Calculations on the reaction HfCl4 → HfCl3* + Cl* (dissociative adsorption) on bare β-Si3N4(0001) (cell cross-section 1.50 nm² parallel to the surface) with RPBE//r2SCAN+rVV10 (remark: not checked against measurements) yield a best-site reaction energy, separated reactants to product (best of the sites found) of -3.63 eV.

With optB88-vdW//rev-vdW-DF2, we obtain for the reaction RhH(PF3)4* + H* → Rh(PF3)4* + H2* on Rh(111) (remark: this method puts whole depositions too far uphill; an adsorbed state has a lower form, perhaps behind a barrier) a ΔE_rxn (species adsorbed separately) of -0.61 eV.

With r2SCAN+rVV10//rev-vdW-DF2, we obtain for the splitting of surface-bound MoO(NH2)Cl3 into surface-bound MoO(NH)Cl3 and one hydrogen adatom on the (001) face of beta-Mo2N terminated by molybdenum and nitrogen (remark: this method puts whole depositions too far uphill) a ΔE_rxn (species adsorbed separately) of 0.28 eV.

With HSE06-D3(BJ)//r2SCAN+rVV10, we obtain for the reaction C2H5* → H* + C2H4(g) (β-hydride elimination; the group's β H atom goes to a surface Ga atom that is bonded to its site) at the two atoms of one dimer (As-C2H5 and bare As) on otherwise pristine GaAs(001)-(2×4)β2 (top dimer, 2.55 nm² surface cell) (remark: not checked against measurements) a reaction energy to the separated products of 1.63 eV, an E_rxn, adsorbed final state, no desorption of 1.41 eV and a product desorption energy of 0.22 eV.

With RPBE//rev-vdW-DF2, we obtain for CHOH_ad → CH_ad + OH_ad on NiSi(010) (Ni/Si-term., b < a < c) (remark: not checked against measurements) a ΔE_rxn (species adsorbed separately) of -1.36 eV.

Calculations on the reaction Ti(N(CH3)2)Cp(NH)* → Ti(HN(CH3)2)CpN* on N/Ti-terminated TiN(100) with rev-vdW-DF2 (remark: this method puts whole depositions too far uphill) yield a ΔE_rxn (species adsorbed separately) of 1.60 eV.

Calculations on the reaction Rh(CH3)(CO)2* + H* → Rh(CO)2* + CH4* on the Al/Rh-terminated RhAl(110) surface with optB88-vdW//rev-vdW-DF2 (remark: this method puts whole depositions too far uphill) yield a ΔE_rxn (species adsorbed separately) of -0.62 eV.

With HSE06-D3(BJ)//r2SCAN+rVV10, we obtain for the reaction O-[C4H12NSi]* + MoCp2H2 → O-MoH(C5H5)2* + [C4H12NSi]H (MoCp2H2 = bis(cyclopentadienyl)dihydridomolybdenum) at a full inhibitor layer of bis(dimethylamino)dimethylsilane (bound by SiMe2(NMe2)2 + H* → SiC4H12N* + C2H7N; 1.8 per nm²) on a-Al2O3 (7.2 OH/nm²) (cell footprint 1.11 nm²) (remark: not checked against measurements; one patch of a glass that a learned potential made; the slab has a lower form) a reaction energy from the separated reactants to the adsorbed products of 1.45 eV.

Calculations on the reaction H* + H* → H2(g) (recombinative desorption) at the two atoms of one dimer (Si-H and Si-H) on Si(001)-(2×1):H at an in-plane strain of +1.5% (cell cross-section 2.44 nm² parallel to the surface) with RPBE//r2SCAN+rVV10 (remark: not checked against measurements) yield a reaction energy to the separated products of 1.86 eV, an E_rxn, adsorbed final state, no desorption of 1.87 eV and a product desorption energy of -0.01 eV.

Calculations on the reaction O-[C3H9Si]* + Si2Cl6 → O-Si(SiCl3)Cl2* + [C3H9Si]Cl at a full inhibitor layer of (dimethylamino)trimethylsilane (bound by SiMe3(NMe2) + H* → SiC3H9* + C2H7N; 2.8 per nm²) on a-SiO2 (4.1 OH/nm²) (cell footprint 1.45 nm²) with ωB97M-V//r2SCAN+rVV10 (remark: not checked against measurements; one patch of a glass that a learned potential made; the slab has a lower form) yield a reaction energy from the separated reactants to the adsorbed products of -0.46 eV and an overall reaction energy, separated reactants to separated products of -0.07 eV.

Calculations on the reaction of adsorbed Al(N(CH3)2)3 with adsorbed ScCl3 to give adsorbed Al(N(CH3)2)3Cl and ScCl2 on the Al/Sc-terminated (111) surface of Al3Sc with rev-vdW-DF2 (remark: this method puts whole depositions too far uphill) yield a ΔE_rxn (species adsorbed separately) of 0.64 eV.

With rev-vdW-DF2, we obtain for the cyclo[CH(SiH)CHCHCHCH](ad) → C5H5(ad) + SiH(ad) step on the Si termination of hexagonal MoSi2(10-11) (remark: not checked against measurements) a ΔE_rxn (species adsorbed separately) of 0.30 eV.

With RPBE//rev-vdW-DF2, we obtain for the reaction AlH3Cl* → AlH2Cl* + H* on Cu(111) (remark: this method puts whole depositions too far uphill) a ΔE_rxn (species adsorbed separately) of -0.07 eV.

With optB88-vdW//rev-vdW-DF2, we obtain for *MoOBr → *MoO + *Br over Mo(110) (remark: this method puts whole depositions too far uphill) a ΔE_rxn (species adsorbed separately) of 0.14 eV.

With optB88-vdW//rev-vdW-DF2, we obtain for the reaction Ru(cymene)* → Ru(cyclo[C(C(CH3)2)CHCHC(CH3)CHCH])* + H* on Ru(10-11) (cymene: p-cymene) (remark: this method puts whole depositions too far uphill) a ΔE_rxn (species adsorbed separately) of -0.47 eV.

With rev-vdW-DF2, we obtain for the elementary step CH2OH* → HCHO* + H* on the Si-terminated (011) surface of PtSi (axes b < a < c) (remark: not checked against measurements) a ΔE_rxn (species adsorbed separately) of -0.84 eV.